Calculated properties

Ba4Bi2O in I4/mmm, temperature: 300, bands: hse06, doping: 20; Boltzmann transport with scattering in proportion to the density of states (r2SCAN's bands fitted to HSE06's, with spin-orbit coupling); n-type Seebeck coefficient S (n = 10²⁰ cm⁻³, T = 300 K, scattering rate ∝ DOS) -12 μV/K; Seebeck coefficient at 300 K and a hole concentration of 10²⁰ cm⁻³ (scattering rate proportional to the DOS) 5 μV/K
Mg3PbO in Pm-3m, temperature: 300, bands: hse06, doping: 20; Boltzmann transport with scattering in proportion to the density of states (r2SCAN's bands fitted to HSE06's, with spin-orbit coupling); n-type Seebeck coefficient S (n = 10²⁰ cm⁻³, T = 300 K, scattering rate ∝ DOS) -20 μV/K; Seebeck coefficient at 300 K and a hole concentration of 10²⁰ cm⁻³ (scattering rate proportional to the DOS) 11 μV/K